Computed values

rev-vdW-DF2//r2SCAN+rVV10 gives the reaction N-H* + HfCl4 → N-HfCl3* + HCl on β-Si3N4(0001) surface terminated with 6.0 Si-H and 6.0 NH groups per nm² (1.50 nm² cell) (remark: not checked against measurements; the gaseous product is hardly bound there) a ΔE_rxn (separated reactants → adsorbed products) of 0.86 eV.